DFT results

With DFT (PBEsol), we obtain for a neutral Bi-on-Sb antisite in a sheet of Bi4Sb2Te9 (30-atom cell, from the pure elements) a formation enthalpy of -0.25 eV.